DFT results

Au<sub>2</sub>CuO<sub>4</sub> (I4<sub>1</sub>/a), temperature: 300, mass of: Au, mass: 63.5 | Boltzmann equation in the hybrid HSE06, with Au's mass set to 63.5 | HSE06-BTE average phonon linewidth normalized by frequency at room temperature with mass substitution on one element: 0.94 % | proportion of lattice thermal conductivity due to interband phonon tunnelling at room temperature (Boltzmann transport, HSE06, modified mass for one element): 0.62 % | relative contribution of four-phonon processes to the scattering of heat-carrying modes at room temperature, from the HSE06 Boltzmann transport equation with the atomic mass of one element modified: 7.8 % | MFP above which phonons carry half of the heat at room temperature (HSE06 Boltzmann transport, mass of one element altered): 73.4 nm
Cd<sub>2</sub>PCl (I-42d), temperature: 300, mass of: Cl, mass: 9.0 | Boltzmann equation in the hybrid HSE06, with Cl's mass set to 9 | HSE06-BTE average phonon linewidth normalized by frequency at room temperature with mass substitution on one element: 22.28 %
Cu<sub>3</sub>In<sub>2</sub>CmO<sub>6</sub> (C2/m), temperature: 300, grain: 50, mass of: Cm, mass: 175.0 | Boltzmann equation in the hybrid HSE06, with Cm's mass set to 175 | HSE06-BTE average phonon linewidth normalized by frequency at room temperature with mass substitution on one element: 2.13 % | proportion of lattice thermal conductivity due to interband phonon tunnelling at room temperature (Boltzmann transport, HSE06, modified mass for one element): 3.28 % | relative contribution of four-phonon processes to the scattering of heat-carrying modes at room temperature, from the HSE06 Boltzmann transport equation with the atomic mass of one element modified: 9.1 % | MFP above which phonons carry half of the heat at room temperature (HSE06 Boltzmann transport, mass of one element altered): 58.1 nm